Calculated properties

Calculations on a neutral vacant Cu site (Va(Cu)) in triclinic MgCu2Zn10 in No. 2 (26-atom cell, from the pure elements) with r2SCAN yield a defect formation enthalpy ΔHf of 0.65 eV.
Calculations on a neutral interstitial H atom (H(i)) in rhombohedral ZnSb2Te in No. 160 (28-atom cell, from the pure elements) with LDA (remark: doubtful: it includes the strain energy of another functional's geometry) yield a defect formation enthalpy ΔHf of 0.89 eV.
With r2SCAN+SOC, we obtain for a neutral Sb-on-Y antisite defect (Sb(Y)) (next to 3 As and 3 Te) in rhombohedral Y8SbAs3Te4 in No. 166 (32-atom cell, from the pure elements) (remark: doubtful: it includes the strain energy of another functional's geometry) a defect formation enthalpy ΔHf of 3.82 eV.
With PBEsol, we obtain for a neutral Se-on-S antisite defect (Se(S)) in orthorhombic Mg3CdS2Se2 in No. 35 (32-atom cell, from the pure elements) a defect formation enthalpy ΔHf of 0.32 eV.
With BLYP, we obtain for a neutral vacant Si site (Va(Si)) (next to 1 Hf, 4 Mo and 5 Si) in orthorhombic HfWMo2Si8 in No. 65 (24-atom cell, from the pure elements) (remark: doubtful: it includes the strain energy of another functional's geometry) a defect formation enthalpy ΔHf of 1.37 eV.
With HSE06, we obtain for a neutral vacant Nb site (Va(Nb)) (site 3 of 4) in tetragonal Nb7Mo in No. 123 (32-atom cell, Nb-rich) (remark: doubtful: it includes the strain energy of another functional's geometry) a defect formation enthalpy ΔHf of 3.08 eV.
With optB88-vdW, we obtain for a neutral vacant S site (Va(S)) (site 2 of 2) in monoclinic Cd5ZnS2Te4 in No. 6 (24-atom cell, from the pure elements) (remark: doubtful: it includes the strain energy of another functional's geometry) a defect formation enthalpy ΔHf of 2.48 eV.
With optB88-vdW, we obtain for a neutral K vacancy in KPdH in Cmcm (36-atom cell, from the pure elements) (remark: doubtful: it includes the strain energy of another functional's geometry) a defect formation enthalpy ΔHf of 2.67 eV.